DFT results

CaCd(OH)4 in Pm
functional: r2SCAN+rVV10
ΔH_f: -1.6 eV per atom

Rh3Se4 in C2/m, no. 12
functional: r²SCAN
ΔH_f: -0.5 eV per atom

MnSnS2 in Pmmn
functional: r²SCAN
ΔH_f: -0.7 eV per atom

Ca(ClO4)2 in P-1
functional: r²SCAN
ΔH_f: -0.7 eV per atom
expt.: Ca(ClO4)2 (Pbca): formation enthalpy = -175.56 kcal/mol (solution calorimetry)

PbGeO3 (lead metagermanate) in R-3, no. 148
functional: r2SCAN+rVV10
ΔH_f: -1.7 eV per atom

Br2GaIn in Pmma, no. 51
functional: r2SCAN+rVV10
ΔH_f: -0.6 eV per atom

HfSc2Te3 in R-3, no. 148
functional: r²SCAN
ΔH_f: -1.1 eV per atom

Au4Ce3Si4 in Immm, no. 71
functional: r²SCAN
ΔH_f: -0.8 eV per atom

CuMnTe2 in I-42d, no. 122
functional: r²SCAN
ΔH_f: -0.3 eV per atom

Ba2O6SrW in I4/m, no. 87
functional: r2SCANh
ΔH_f: -3.0 eV per atom

NiSbO4 in I41md
functional: r2SCAN+U
ΔH_f: -1.4 eV per atom

MnNi2O6Te in R3, no. 146
functional: r2SCAN+U
ΔH_f: -1.4 eV per atom